Formula, Symmetry, Case, Theory, Remark, Workfunction [eV]
Pb3Li8, "C2/m, No. 12", "(110)-oriented surface, 12.1 Å film", HISS, -, 3.43
AlCoIrV, "F-43m, No. 216", "(110)-oriented surface, 8.3 Å film", DFT (r2SCAN), doubtful, 4.73
TiVN, P3m1, "(11-20) surface, 8.7 Å film", DFT (r2SCAN), doubtful, 3.22
Sn3Pb3SeTe5, "P2/m, No. 10", "(110)-oriented surface, 3.9 Å film", DFT (LDA), -, 4.37